Simulation summary

Within r2SCAN, Al substituting for Co at the coincidence interface of B20 CoSi(001) with N-terminated TiN(111) (most stable site, one solute atom per 1.15 nm², matched at 6:15 surface cells, rotated by 0°, TiN strained by 1.5% and -2.4%) (remark: an idealized interface, with no sites tried inside the TiN; r2SCAN probably overstates its magnetism; may not be fully relaxed; the host has moments that may be an artifact; the interface was relaxed in a higher electronic state) is found to have a distance between the aluminum solute and its closest nitrogen neighbor of 1.89 Å, a distance between the aluminum solute and its closest silicon neighbor of 2.34 Å, a distance between the aluminum solute and its closest cobalt neighbor of 2.50 Å, a net Bader charge of the Al solute of 2.42 e, a m_Hirshfeld of the Al solute of 0.00 μB and a Voronoi cell volume of the Al solute of 10.8 Å^3.